Within DFT-PBEsol, WMo (space group Cmme) is found to have a shear elastic modulus of 142 GPa and a tensile modulus of 369 GPa.
Mn8Sb16O33 (space group P1) was studied in r²SCAN+U, where its net magnetization equals 0.00 Bohr magnetons per atom.
strontium magnesium tungstate (space group I4/m) was studied in r²SCAN+rVV10, where its ρ equals 6.51 g/cm3, its formation energy ΔE_cp relative to the most competing phases equals -59 meV per atom and its atomisation energy per atom equals 6.19 eV atom⁻¹.
TiNbInB3 (space group P-3m1) was studied in DFT-r2SCAN, where its net magnetization equals 0.00 Bohr magnetons per atom.